When Cs2 Rh2 S3 Se1 (space group Cm, no. 8) is calculated with hybrid DFT (HSE06), the energy relative to the composition-weighted average of CsRhSe₂ and CsRhS₂ in their R3̄m forms is 7.232 meV per atom.